First-principles data

Formula	Case	Method	Remark	Forward barrier E$_{a}$,fwd, referenced to the adsorbed reactant [eV]
the reaction (MeCp)* → cyclo[C(CH2)CHCHCHCH]* + H* on Rh(100)	-	optB88-vdW//rev-vdW-DF2	the same calculation in rev-vdW-DF2 missed its lab check	0.41
the reaction Ir(cod)(Cp)* → Ir(cyclo[CCHCHCHCH])(cod)* + H* on Ir(211)	cod: 1,5-cyclooctadiene	rev-vdW-DF2	this method missed its lab check; an adsorbate's ring lies on the surface, and has nearly left its metal; the barrier may be far too high, as the path may not begin at the reactant's lowest pose; DFT didn't follow the whole path	1.17
elementary step N$_{2}$O* → NO* + N* on (CH$_{3}$)$_{3}$CN-covered Mo(110) with 2.9 preadsorbed (CH$_{3}$)$_{3}$CN per nm²	A = 1.75 nm²	optB88-vdW//rev-vdW-DF2	the same calculation in rev-vdW-DF2 missed its lab check on clean surfaces' barriers; an adsorbed state may be short-lived; it may split as it lands	0.02